Calculated properties

We ran PBEsol on HSE06 geometries on Fe(Ga)-O(N) in gallium(III) nitride (charge 0, spin 2, about Cs symmetry, nucleus: Ga with 4 N at 1.92 to 1.96 Å, 3.09 Å from the atom with the most spin, mean of 2 alike) and found that its quadrupole coupling eQVzz/h of ⁶⁹Ga is -5.48 MHz and its net spin on the atom (in its Voronoi cell) is 0.011 electrons.